1. tetragonal CoAl₈ in No. 139: DFT (PBEsol) average volume per atom 14.9 Å³/atom
2. ScCoC2 in P4/nmm: MACE-MPA-0 (machine-learned potential) average volume per atom 10.2 Å³/atom
3. monoclinic sodium hydroselenide (NaHSe) in No. 11: SevenNet-0+D3(BJ) (machine-learned potential) average volume per atom 18.0 Å³/atom
4. FeTi2S4 in Fd-3m: DFT (PBEsol) (remark: not the ground state) average volume per atom 17.2 Å³/atom
5. cubic neptunium monosulfide (NpS) in No. 225: HSE12s (remark: doubtful: the cells may be in different spin or electronic states, so their differences needn't come from the stated change) average volume per atom 20.9 Å³/atom
6. orthorhombic ordered YSc₀.₅Al₀.₅N₂ in No. 65: HSE06 hybrid DFT average volume per atom 12.5 Å³/atom
7. orthorhombic Pb₃SnS₂Se₂ in No. 25, [100] axis strained uniaxially by +1%: DFT (PBEsol) average volume per atom 26.6 Å³/atom
8. tetragonal Cs₄KCuO₂Te in No. 123: r2SCAN meta-GGA average volume per atom 36.2 Å³/atom
9. TlSnBi in I4mm: DFT (PBEsol) average volume per atom 29.0 Å³/atom
10. trigonal LiCrTe₂ in No. 164: DFT (PBEsol) average volume per atom 22.2 Å³/atom
11. WPt6Sn in P4/mmm: MACE-MPA-0 (machine-learned potential) average volume per atom 16.3 Å³/atom
12. monoclinic C₄I₂F₆Te in No. 15: HSE06+D3(BJ) average volume per atom 20.9 Å³/atom